Computed values

sodium thallium magnesium fluoride (NaTlMg2F6) in P4/mmm
functional: r2SCAN
shortest Mg–F bond length: 1.93 Å
shortest Na–F bond length: 2.73 Å
shortest Tl–F bond length: 2.82 Å

SrMg8Zn4 intermetallic in I4/mmm
functional: r2SCAN
closest Zn–Zn contact distance: 2.76 Å
shortest Mg–Zn bond length: 2.85 Å
closest Mg–Mg contact distance: 2.97 Å
shortest Sr–Mg bond length: 3.45 Å

Co2Pt in Immm
functional: r2SCAN
closest Co–Co contact distance: 2.52 Å
shortest Co–Pt bond length: 2.58 Å

potassium europium fluoride (K2EuF5) in Pnma
functional: r2SCAN
shortest Eu–F bond length: 2.23 Å
shortest K–F bond length: 2.66 Å